| Formula | Symmetry | Functional | Gap slope with pressure [meV/GPa] | Computed gap slope with log volume [eV] | Computed least direct gap slope with log volume [eV] | Hydrostatic bulk modulus [GPa] |
|---|---|---|---|---|---|---|
| HfCa2O4 | Pbam | r2SCAN | 8.0 | -1.08 | -1.08 | 135 |